Calculated properties

When a two-dimensional crystal of lead tin selenide (PbSnSe2) (R3m) (1-layer slab) is calculated with N12 (remark: doubtful), the ionisation energy is 5.45 eV. We ran DFT-PBEsol on a Cl5Fr2MoO(100) slab (I4mm) (14.5-Å-thick slab) and found that its ionisation energy is 5.26 eV. We ran DFT-PBEsol on the (110) surface plane of indium copper oxide (InCu3O2) (Cmce) (4.6-Å-thick slab) and found that its ionisation energy is 4.54 eV. When the (001) surface plane of rubidium mercury bromide (RbHgBr3) (C2/m) (10.2-Å-thick slab) is calculated with DFT (LDA), the ionisation energy is 6.49 eV. When a CaCu2GeSe4(100) slab (I-42m) (15.2-Å-thick slab) is calculated with mTASK, the ionisation energy is 4.70 eV. We ran optB88-vdW on a two-dimensional crystal of tin platinum selenide (SnPt2Se6) (P-31m) (1-layer slab) and found that its ionisation energy is 5.98 eV. When the (11-20) surface of InB2P2As (P3m1) (5.2 Å film) is calculated with SCAN+rVV10, the ionisation energy is 4.63 eV. When the (11-20) surface plane of potassium scandium selenide (KScSe2) (R-3m) (7.9-Å-thick slab) is calculated with HISS, the ionisation energy is 5.43 eV. When a two-dimensional crystal of Mo4S5Se5W (Cm) (2-layer-thick film) is calculated with HSE06+D3(BJ) (remark: doubtful), the ionisation energy is 5.82 eV. When a Pb2SeTe(110) slab (P2/m) (7.7-Å-thick slab) is calculated with DFT-r2SCAN, the ionisation energy is 5.06 eV. We ran rSCAN on the (001) surface of CaMgS2 (Cmcm) (10.9 Å film) and found that its ionisation energy is 5.47 eV. When the (010) surface plane of calcium chromium niobium oxide (Ca2CrNbO6) (P21/c) (11.0-Å-thick slab) is calculated with DFT-HSE06 (remark: not the ground state), the ionisation energy is 5.94 eV. We ran DFT (LDA) on a HKNaP(11-20) slab (P3m1) (14.9-Å-thick slab) and found that its ionisation energy is 3.09 eV. When the (11-20) surface plane of potassium zinc antimonide (KZnSb) (P-6m2) (4.5-Å-thick slab) is calculated with DFT-r2SCAN, the ionisation energy is 3.37 eV. When a sheet of YFeF6 is calculated with DFT-HSE06, the ionisation energy is 10.33 eV. We ran DFT-HSE06 on the (001) surface of LaVO4 (I41/a) (8.9 Å film) and found that its ionisation energy is 7.81 eV.